Simulation summary

compound & case & functional & remark & shortest bond length Co-Si [Å] & longest bond length Co-Si [Å] & bond length Co-Si (to the adsorbate) [Å] \\
\hline
clean CoSi2(111) surface with Si–Co–Si trilayer termination & surface Co atom (bonded to 7 Si, and to Si of the adsorbate; 0.4 Å below the adsorbate-free surface's top heavy atom) beside reacted SiCl4 (split into Cl2Si (on Co) and 2 × Cl (on Co and Si)), areal coverage of 0.91 per square nanometer & r2SCAN+rVV10 & other products may be lower & 2.24 & 2.51 & 2.12 \\